Relaxed structures from a DFT study of interstitial N at the C core of the Frank partial of vacancy type in SiC (P63mc)

They can include metastable forms and reference structures, such as a clean host or a free molecule. Learned potentials proposed many of the starting structures, and made any amorphous part.

The defect in the dipole's cell (C360NSi360, charge +3), relaxed in r2SCAN:
721
Lattice="15.9459 -19.0004 0.0069 16.0182 19.0004 0.1043 0 0 12.3107" pbc="T T T"
Si 17.685 -13.525 0.033
C 17.713 -11.616 0.04
Si 16.001 -5.936 0.046
Si 21.257 -10.844 0.066
C 21.259 -8.972 0.06
Si 19.478 -8.415 0.051
Si 24.807 -8.027 0.066
C 19.494 -6.535 0.06
Si 21.249 -5.853 0.068
C 16.053 -4.066 0.068
C 21.266 -3.991 0.082
Si 12.587 -3.376 0.051
Si 17.814 -3.437 0.083
C 17.881 -1.565 0.116
C 12.693 -1.537 0.107
Si 10.981 -0.922 0.122
Si 16.144 -0.942 0.11
Si 21.363 -0.911 0.132
C 10.834 0.866 0.131
C 16.097 0.923 0.133
Si 14.358 1.535 0.123
C 8.899 2.883 0.109
Si 5.291 3.085 0.087
C 14.266 3.394 0.111
C 19.476 3.419 0.13
Si 10.693 3.75 0.107
Si 16.014 4.05 0.115
Si 21.234 3.984 0.131
C 5.34 4.968 0.061
C 10.665 5.601 0.094
Si 7.097 5.797 0.091
C 21.262 5.844 0.097
C 15.993 5.923 0.101
Si 12.448 6.374 0.096
Si 17.759 6.567 0.1
C 7.122 7.681 0.072
C 12.465 8.249 0.084
C 17.764 8.462 0.084
Si 10.662 8.691 0.08
Si 15.991 9.077 0.082
C 10.669 10.567 0.065
Si 19.528 1.55 0.187
C 21.264 0.916 0.277
Si 8.911 1.013 0.26
C 8.067 -3.441 1.393
Si 6.206 0.43 1.415
C 25.258 0.46 1.352
C 16.76 -16.739 1.532
C 13.223 -14.044 1.523
Si 15.015 -13.485 1.545
C 9.726 -11.121 1.517
Si 13.284 -10.839 1.541
C 13.28 -8.952 1.547
C 7.951 -8.419 1.494
Si 11.531 -8.191 1.528
C 11.555 -6.315 1.532
C 6.189 -5.697 1.488
Si 8.011 -5.321 1.454
C 2.663 -2.884 1.48
Si 4.496 -2.284 1.477
Si 24.233 -1.102 1.536
C 4.449 -0.311 1.521
Si 0.754 0.336 1.509
Si 27.18 0.527 1.499
C 18.596 -14.167 1.575
Si 20.367 -13.445 1.612
C 15.041 -11.572 1.558
C 20.392 -11.544 1.604
Si 18.596 -10.967 1.585
C 18.604 -9.079 1.586
C 23.932 -8.735 1.606
Si 16.836 -8.452 1.573
Si 22.127 -8.285 1.602
C 16.861 -6.567 1.583
C 22.131 -6.424 1.606
Si 13.369 -5.863 1.561
Si 18.625 -5.93 1.6
Si 23.879 -5.7 1.6
C 18.663 -4.06 1.618
C 13.432 -4.011 1.585
C 23.857 -3.883 1.595
Si 15.211 -3.432 1.607
Si 20.411 -3.399 1.626
Si 9.879 -3.116 1.559
Si 25.509 -2.97 1.594
C 29.123 -2.933 1.581
C 15.288 -1.564 1.64
Si 13.564 -0.939 1.638
C 30.882 -0.302 1.587
C 13.503 0.906 1.645
Si 11.745 1.471 1.646
C 6.259 2.416 1.59
C 27.355 2.514 1.581
Si 2.616 2.92 1.559
Si 29.171 3.024 1.607
C 11.631 3.291 1.638
Si 23.863 3.79 1.575
Si 13.382 3.974 1.644
C 8.006 5.242 1.633
C 23.921 5.635 1.588
C 13.35 5.826 1.635
C 18.626 5.927 1.641
Si 25.742 5.985 1.607
Si 9.768 6.111 1.634
Si 15.114 6.53 1.637
Si 20.404 6.5 1.634
C 9.796 7.985 1.621
Si 7.984 8.396 1.614
C 15.119 8.418 1.624
C 20.412 8.383 1.617
Si 23.989 8.693 1.605
Si 13.33 8.942 1.621
Si 18.654 9.074 1.62
C 13.326 10.841 1.606
C 18.651 10.978 1.607
Si 11.52 11.304 1.602
Si 22.21 11.386 1.604
Si 16.868 11.635 1.606
C 11.509 13.217 1.592
C 16.863 13.562 1.594
Si 13.231 14.09 1.588
Si 18.661 14.18 1.595
Si 14.98 16.757 1.583
C 20.497 -1.54 1.663
C 9.988 -1.272 1.695
Si 18.739 -0.937 1.659
C 18.68 0.926 1.711
Si 16.942 1.558 1.675
Si 7.985 3.354 1.651
C 16.874 3.433 1.656
C 22.077 3.355 1.675
Si 18.626 4.052 1.663
C 8.774 -0.283 1.913
Si 22.156 1.512 1.856
C 7.454 -0.738 2.293
Si 24.471 1.269 2.835
Si 7.23 -2.598 2.865
C 14.028 -16.692 3.042
Si 8.865 -7.906 3.032
C 8.873 -6.017 3.002
Si 5.336 -4.965 3.024
C 5.383 -2.993 3.006
C 1.705 -0.31 3.045
Si 15.848 -16.086 3.07
C 15.9 -14.166 3.086
Si 17.687 -13.531 3.111
Si 12.369 -13.31 3.061
C 17.713 -11.62 3.118
C 12.382 -11.4 3.076
Si 15.937 -10.965 3.101
Si 21.26 -10.852 3.145
Si 10.635 -10.601 3.059
C 15.946 -9.076 3.107
C 21.26 -8.976 3.138
C 10.613 -8.715 3.061
Si 14.191 -8.384 3.09
Si 19.48 -8.417 3.129
Si 24.808 -8.029 3.144
C 14.222 -6.508 3.099
C 19.495 -6.536 3.137
C 24.813 -6.162 3.138
Si 16.004 -5.937 3.122
Si 21.25 -5.853 3.145
Si 10.701 -5.638 3.065
Si 26.535 -5.262 3.137
C 16.056 -4.067 3.142
C 10.766 -3.775 3.091
Si 12.597 -3.379 3.125
Si 23.003 -3.309 3.131
C 26.506 -3.334 3.132
Si 28.168 -2.332 3.115
C 23.161 -1.415 3.105
C 28.059 -0.273 3.065
Si 3.515 0.341 3.06
Si 29.948 0.356 3.117
C 3.547 2.273 3.096
Si 5.323 3.005 3.122
C 24.684 3.086 3.096
Si 26.53 3.314 3.126
C 5.35 4.929 3.14
C 26.591 5.233 3.146
Si 23.062 6.313 3.137
C 23.07 8.186 3.142
C 10.67 10.565 3.143
C 21.31 10.835 3.145
C 15.982 10.982 3.147
Si 14.184 11.554 3.143
Si 19.548 11.581 3.146
C 14.163 13.496 3.13
C 19.55 13.511 3.135
Si 15.945 14.19 3.132
C 15.922 16.122 3.123
Si 17.742 16.758 3.128
C 21.266 -3.992 3.159
Si 17.816 -3.438 3.159
C 17.884 -1.565 3.19
C 12.733 -1.547 3.181
Si 11.04 -0.922 3.195
Si 16.147 -0.943 3.18
Si 21.363 -0.911 3.209
C 11.031 0.877 3.227
C 16.098 0.923 3.203
Si 14.359 1.536 3.188
C 8.945 2.838 3.185
C 14.263 3.395 3.185
C 19.474 3.419 3.207
Si 10.716 3.739 3.183
Si 16.013 4.05 3.19
Si 21.233 3.983 3.208
C 10.672 5.592 3.172
Si 7.098 5.778 3.166
C 21.261 5.843 3.175
C 15.993 5.923 3.178
Si 12.451 6.372 3.173
Si 17.759 6.567 3.177
C 7.123 7.671 3.154
C 12.466 8.248 3.162
C 17.765 8.462 3.162
Si 10.663 8.688 3.158
Si 21.318 8.94 3.154
Si 15.991 9.077 3.16
Si 9.244 1.003 3.334
Si 19.526 1.55 3.263
C 21.263 0.916 3.354
C 8.065 -3.413 4.423
C 25.257 0.46 4.43
Si 8.013 -5.302 4.515
C 16.764 -16.741 4.612
C 13.222 -14.044 4.6
Si 15.014 -13.485 4.621
C 15.04 -11.572 4.635
C 9.726 -11.122 4.594
Si 13.283 -10.839 4.618
C 13.28 -8.951 4.623
C 7.951 -8.418 4.572
Si 11.532 -8.189 4.603
C 11.556 -6.311 4.604
Si 13.372 -5.865 4.636
C 6.192 -5.69 4.564
Si 9.88 -3.091 4.613
C 2.654 -2.887 4.562
Si 4.48 -2.303 4.552
Si 24.232 -1.102 4.614
C 4.448 -0.322 4.608
Si 0.773 0.335 4.584
Si 27.179 0.527 4.576
Si 2.622 2.91 4.631
C 18.598 -14.175 4.651
Si 20.374 -13.466 4.675
C 20.394 -11.556 4.678
Si 18.599 -10.971 4.66
C 18.606 -9.082 4.663
C 23.933 -8.739 4.683
Si 16.838 -8.453 4.65
Si 22.128 -8.286 4.678
C 16.863 -6.569 4.66
C 22.131 -6.425 4.683
Si 18.626 -5.931 4.676
Si 23.879 -5.7 4.677
C 18.664 -4.061 4.694
C 13.44 -4.014 4.66
C 23.856 -3.883 4.672
Si 15.219 -3.434 4.683
Si 20.412 -3.399 4.703
Si 25.509 -2.97 4.671
C 29.125 -2.932 4.659
C 15.308 -1.568 4.717
C 20.498 -1.541 4.739
C 10.036 -1.246 4.744
Si 13.592 -0.941 4.714
Si 18.741 -0.937 4.735
C 30.893 -0.303 4.664
Si 6.157 0.418 4.677
C 13.56 0.904 4.74
C 6.29 2.352 4.665
C 27.355 2.514 4.659
Si 29.171 3.024 4.684
Si 8.016 3.316 4.72
C 11.651 3.297 4.728
C 16.872 3.432 4.733
Si 23.862 3.789 4.653
Si 13.394 3.981 4.726
Si 18.624 4.051 4.741
C 8.013 5.212 4.705
C 23.92 5.634 4.666
C 13.356 5.829 4.715
C 18.625 5.927 4.72
Si 25.742 5.984 4.685
Si 9.771 6.1 4.709
Si 15.117 6.532 4.715
Si 20.403 6.5 4.712
C 9.797 7.978 4.698
Si 7.985 8.39 4.689
C 15.121 8.419 4.702
C 20.412 8.384 4.696
Si 23.989 8.693 4.683
Si 13.331 8.941 4.698
Si 18.654 9.074 4.699
C 13.327 10.84 4.684
C 18.65 10.978 4.688
Si 11.52 11.303 4.68
Si 22.212 11.391 4.682
Si 16.868 11.634 4.685
C 11.51 13.217 4.67
C 16.861 13.561 4.674
Si 13.232 14.09 4.666
Si 18.658 14.176 4.673
Si 14.983 16.757 4.661
C 18.678 0.926 4.787
Si 11.832 1.486 4.752
Si 16.941 1.557 4.751
C 22.076 3.355 4.752
C 8.849 -0.195 4.884
Si 22.154 1.511 4.934
C 7.495 -0.699 5.159
Si 7.245 -2.574 5.873
Si 24.47 1.269 5.913
C 14.028 -16.692 6.119
Si 15.847 -16.086 6.144
Si 12.369 -13.309 6.138
Si 10.634 -10.6 6.135
C 10.612 -8.713 6.135
Si 8.864 -7.9 6.107
C 8.871 -6.004 6.072
Si 10.703 -5.637 6.133
Si 5.344 -4.956 6.101
C 10.769 -3.771 6.149
C 5.397 -2.97 6.078
C 1.718 -0.309 6.132
C 28.059 -0.272 6.14
C 15.899 -14.165 6.161
Si 17.685 -13.53 6.181
C 17.712 -11.62 6.193
C 12.382 -11.4 6.153
Si 15.936 -10.965 6.177
Si 21.262 -10.852 6.214
C 15.947 -9.076 6.184
C 21.262 -8.977 6.213
Si 14.192 -8.385 6.167
Si 19.48 -8.418 6.205
Si 24.809 -8.029 6.22
C 14.224 -6.51 6.175
C 19.495 -6.536 6.215
C 24.813 -6.162 6.216
Si 16.005 -5.938 6.199
Si 21.249 -5.853 6.223
Si 26.535 -5.261 6.214
C 16.06 -4.069 6.22
C 21.266 -3.991 6.237
Si 12.605 -3.381 6.196
Si 17.819 -3.438 6.237
Si 23.002 -3.309 6.209
C 26.506 -3.334 6.209
Si 28.168 -2.332 6.192
C 23.16 -1.414 6.183
Si 11.073 -0.921 6.249
Si 3.537 0.347 6.175
Si 29.947 0.356 6.19
C 3.559 2.273 6.178
Si 5.339 2.986 6.216
C 24.684 3.086 6.173
Si 26.53 3.314 6.203
C 5.356 4.916 6.208
C 26.591 5.234 6.223
Si 7.105 5.766 6.235
Si 23.062 6.312 6.214
C 7.125 7.663 6.228
C 12.466 8.247 6.24
C 23.069 8.185 6.219
C 17.765 8.462 6.241
Si 10.663 8.686 6.234
Si 21.319 8.942 6.231
Si 15.991 9.077 6.239
C 10.67 10.564 6.22
C 21.312 10.838 6.223
C 15.983 10.983 6.226
Si 14.184 11.554 6.221
Si 19.55 11.584 6.223
C 14.164 13.496 6.208
C 19.556 13.518 6.213
Si 15.946 14.191 6.211
C 15.925 16.124 6.203
Si 17.746 16.759 6.211
C 12.757 -1.551 6.252
C 17.892 -1.567 6.269
Si 16.159 -0.944 6.26
Si 21.361 -0.911 6.287
C 11.057 0.877 6.301
C 16.113 0.921 6.291
Si 14.381 1.537 6.283
Si 19.523 1.549 6.342
C 8.945 2.825 6.277
C 14.267 3.396 6.27
C 19.473 3.418 6.285
Si 10.72 3.737 6.267
Si 21.233 3.983 6.286
Si 16.016 4.05 6.272
C 10.672 5.589 6.253
C 21.261 5.843 6.253
C 15.995 5.923 6.257
Si 12.452 6.371 6.251
Si 17.76 6.567 6.256
C 21.26 0.916 6.432
Si 9.267 0.993 6.363
C 8.069 -3.38 7.487
C 25.258 0.46 7.507
C 7.951 -8.418 7.645
C 6.195 -5.682 7.641
Si 8.012 -5.293 7.585
C 2.669 -2.877 7.643
Si 4.503 -2.279 7.642
C 16.762 -16.738 7.687
C 18.596 -14.166 7.723
C 13.223 -14.043 7.677
Si 15.015 -13.484 7.698
Si 20.363 -13.441 7.732
C 15.041 -11.572 7.712
C 20.39 -11.542 7.745
C 9.726 -11.12 7.672
Si 18.594 -10.965 7.734
Si 13.284 -10.839 7.695
C 18.603 -9.078 7.74
C 13.281 -8.952 7.7
Si 16.836 -8.451 7.728
Si 11.533 -8.192 7.676
C 16.861 -6.567 7.74
C 11.559 -6.318 7.672
Si 13.374 -5.869 7.711
C 13.444 -4.019 7.732
C 23.856 -3.883 7.75
Si 9.898 -3.117 7.678
Si 25.509 -2.97 7.749
C 29.124 -2.932 7.737
Si 24.232 -1.102 7.692
C 4.479 -0.304 7.735
C 30.884 -0.301 7.737
Si 0.755 0.338 7.655
Si 27.18 0.528 7.652
C 27.355 2.514 7.736
Si 2.617 2.922 7.702
Si 23.863 3.79 7.73
C 23.921 5.634 7.743
C 11.509 13.217 7.747
Si 13.231 14.09 7.744
Si 14.981 16.758 7.738
C 23.933 -8.736 7.758
Si 22.127 -8.286 7.754
C 22.131 -6.425 7.76
Si 18.625 -5.93 7.755
Si 23.879 -5.7 7.754
C 18.663 -4.06 7.775
Si 15.222 -3.435 7.759
Si 20.411 -3.399 7.782
C 15.318 -1.569 7.794
C 20.497 -1.541 7.82
C 10.062 -1.276 7.786
Si 13.607 -0.943 7.789
Si 18.74 -0.938 7.818
C 8.869 -0.304 7.833
C 13.554 0.903 7.827
Si 11.822 1.478 7.837
Si 16.943 1.556 7.839
C 6.282 2.431 7.794
Si 29.171 3.024 7.761
Si 8.003 3.325 7.801
C 11.641 3.29 7.818
C 16.874 3.432 7.814
C 22.076 3.355 7.83
Si 13.393 3.978 7.81
Si 18.625 4.051 7.82
C 8.017 5.217 7.787
C 13.353 5.827 7.794
C 18.626 5.927 7.798
Si 25.742 5.985 7.762
Si 9.77 6.103 7.786
Si 15.116 6.532 7.794
Si 20.403 6.5 7.79
C 9.796 7.979 7.776
Si 7.985 8.395 7.761
C 15.12 8.418 7.78
C 20.412 8.384 7.773
Si 23.989 8.693 7.758
Si 13.33 8.941 7.776
Si 18.655 9.075 7.776
C 13.326 10.84 7.762
C 18.652 10.98 7.765
Si 11.52 11.304 7.757
Si 22.214 11.393 7.759
Si 16.869 11.636 7.762
C 16.866 13.565 7.752
Si 18.665 14.183 7.751
C 18.68 0.925 7.871
Si 22.155 1.511 8.011
Si 6.148 0.532 8.243
C 7.594 -0.69 8.293
Si 7.282 -2.615 8.999
Si 24.472 1.269 8.99
C 8.873 -6.012 9.142
C 14.027 -16.691 9.196
Si 15.845 -16.084 9.222
C 15.9 -14.164 9.239
Si 12.37 -13.309 9.216
C 12.383 -11.4 9.231
Si 10.636 -10.599 9.213
C 10.615 -8.712 9.213
Si 14.189 -8.383 9.246
Si 8.865 -7.904 9.18
Si 10.708 -5.658 9.203
Si 5.35 -4.956 9.183
C 10.783 -3.804 9.211
C 5.419 -2.962 9.164
C 1.673 -0.304 9.199
C 28.058 -0.272 9.218
Si 3.46 0.34 9.237
Si 17.686 -13.524 9.26
C 17.714 -11.616 9.27
Si 15.936 -10.963 9.255
Si 21.256 -10.845 9.291
C 15.945 -9.074 9.262
C 21.258 -8.972 9.291
Si 19.477 -8.415 9.283
Si 24.808 -8.028 9.298
C 14.219 -6.507 9.256
C 19.494 -6.534 9.293
C 24.812 -6.162 9.293
Si 16.002 -5.936 9.279
Si 21.249 -5.853 9.301
Si 26.534 -5.261 9.292
C 16.054 -4.066 9.302
C 21.266 -3.992 9.315
Si 12.612 -3.392 9.268
Si 17.815 -3.438 9.317
Si 23.003 -3.309 9.287
C 26.506 -3.334 9.286
Si 28.167 -2.332 9.269
C 12.769 -1.561 9.315
C 23.161 -1.415 9.261
Si 11.091 -0.951 9.3
Si 16.148 -0.944 9.346
Si 29.945 0.357 9.268
C 3.552 2.296 9.257
Si 5.283 3.128 9.256
C 24.684 3.086 9.251
Si 26.53 3.315 9.281
C 5.333 4.992 9.281
C 26.591 5.234 9.301
C 10.663 5.587 9.332
Si 7.098 5.801 9.3
C 21.262 5.843 9.331
C 15.993 5.922 9.335
Si 23.063 6.313 9.292
Si 12.451 6.371 9.33
Si 17.76 6.567 9.334
C 7.122 7.683 9.3
C 12.464 8.246 9.318
C 23.071 8.186 9.297
C 17.764 8.462 9.318
Si 10.663 8.691 9.31
Si 21.319 8.941 9.308
Si 15.991 9.078 9.316
C 10.67 10.566 9.297
C 21.312 10.837 9.299
C 15.983 10.984 9.303
Si 14.184 11.554 9.298
Si 19.552 11.586 9.301
C 14.164 13.497 9.286
C 19.561 13.522 9.291
Si 15.946 14.192 9.288
C 15.924 16.124 9.281
Si 17.743 16.762 9.288
C 17.884 -1.566 9.352
Si 21.363 -0.911 9.366
C 10.999 0.848 9.366
C 16.101 0.921 9.377
Si 14.364 1.534 9.371
Si 19.527 1.549 9.422
C 8.887 2.791 9.376
C 14.266 3.393 9.351
C 19.475 3.418 9.363
Si 10.717 3.736 9.355
Si 16.015 4.049 9.351
Si 21.234 3.983 9.364
Si 9.211 0.948 9.517
C 21.264 0.916 9.511
C 8.093 -3.435 10.579
C 25.259 0.46 10.585
C 9.727 -11.12 10.749
C 7.953 -8.417 10.723
C 6.196 -5.693 10.719
Si 8.017 -5.321 10.664
C 2.673 -2.871 10.719
Si 4.51 -2.263 10.72
Si 0.747 0.339 10.742
Si 27.18 0.528 10.731
Si 6.001 0.743 10.658
C 16.757 -16.736 10.765
C 18.594 -14.16 10.805
C 13.224 -14.043 10.755
Si 15.015 -13.484 10.777
Si 20.357 -13.427 10.833
C 15.041 -11.571 10.79
C 20.389 -11.533 10.833
Si 18.593 -10.961 10.815
Si 13.284 -10.839 10.774
C 18.602 -9.075 10.818
C 13.279 -8.951 10.779
C 23.931 -8.733 10.837
Si 16.834 -8.45 10.806
Si 22.125 -8.284 10.833
Si 11.531 -8.19 10.758
C 16.86 -6.566 10.817
C 22.13 -6.424 10.838
C 11.552 -6.313 10.76
Si 13.367 -5.864 10.795
Si 18.624 -5.929 10.833
Si 23.879 -5.7 10.832
C 13.431 -4.011 10.822
C 23.856 -3.883 10.827
Si 15.211 -3.432 10.843
Si 9.929 -3.19 10.754
Si 25.509 -2.97 10.827
C 29.123 -2.932 10.814
C 10.126 -1.371 10.811
Si 24.232 -1.102 10.769
C 4.385 -0.271 10.779
C 30.879 -0.301 10.818
C 27.355 2.514 10.814
N 6.141 2.63 10.813
Si 2.608 2.929 10.789
Si 29.171 3.024 10.839
Si 23.864 3.79 10.808
C 23.921 5.635 10.821
Si 25.743 5.985 10.84
Si 7.983 8.4 10.842
C 20.413 8.384 10.85
Si 23.99 8.694 10.836
C 13.326 10.841 10.839
C 18.653 10.981 10.842
Si 11.519 11.304 10.835
Si 22.213 11.388 10.837
Si 16.87 11.637 10.84
C 11.509 13.217 10.825
C 16.867 13.567 10.829
Si 13.231 14.09 10.821
Si 18.667 14.187 10.829
Si 14.979 16.757 10.816
C 18.662 -4.06 10.852
Si 20.411 -3.399 10.86
C 15.289 -1.565 10.881
C 20.497 -1.541 10.897
Si 13.565 -0.944 10.882
Si 18.74 -0.937 10.896
C 8.921 -0.543 10.886
C 13.503 0.901 10.907
C 18.681 0.926 10.948
Si 11.747 1.464 10.934
Si 16.944 1.557 10.915
C 11.634 3.284 10.891
Si 7.999 3.397 10.887
C 16.875 3.432 10.891
C 22.077 3.355 10.908
Si 13.386 3.973 10.885
Si 18.626 4.051 10.897
C 7.997 5.253 10.851
C 13.349 5.824 10.871
C 18.626 5.927 10.875
Si 9.771 6.118 10.865
Si 15.114 6.53 10.871
Si 20.404 6.5 10.867
C 9.794 7.988 10.851
C 15.118 8.417 10.857
Si 13.33 8.942 10.854
Si 18.655 9.075 10.853
Si 22.157 1.512 11.089
C 7.828 -0.873 11.668
Si 7.33 -2.687 12.123
C 7.102 0.36 12.079
Si 24.472 1.269 12.068
C 8.868 -6.014 12.233
C 5.433 -2.961 12.236
C 14.026 -16.691 12.275
Si 15.844 -16.084 12.303
C 15.899 -14.164 12.318
Si 12.37 -13.309 12.294
C 12.383 -11.4 12.309
Si 15.935 -10.964 12.334
Si 10.636 -10.6 12.292
C 15.945 -9.074 12.34
C 10.614 -8.713 12.293
Si 14.189 -8.383 12.324
Si 8.863 -7.905 12.263
C 14.219 -6.507 12.334
Si 10.7 -5.652 12.304
Si 5.35 -4.96 12.257
C 10.763 -3.794 12.332
Si 28.167 -2.333 12.347
C 23.161 -1.415 12.338
C 1.68 -0.303 12.285
C 28.057 -0.273 12.297
Si 3.482 0.342 12.32
Si 29.943 0.357 12.349
C 3.552 2.291 12.324
C 24.684 3.086 12.329
C 24.812 -6.162 12.371
Si 26.534 -5.262 12.37
Si 23.003 -3.31 12.365
C 26.506 -3.335 12.364
Si 26.53 3.315 12.359
C 26.591 5.234 12.379
Si 23.063 6.313 12.369
C 23.071 8.186 12.374
Si 21.319 8.94 12.385
C 21.311 10.834 12.377
C 15.983 10.983 12.38
Si 14.184 11.554 12.376
Si 19.552 11.585 12.378
C 14.164 13.496 12.363
C 19.56 13.521 12.368
Si 15.945 14.191 12.365
C 15.922 16.124 12.356
Si 17.74 16.763 12.365
